ZrScRh10 in C2/m (-2.25% uniaxial strain along [100]) was studied in hybrid DFT (HSE06), where its calculated band gap equals 0.00 eV.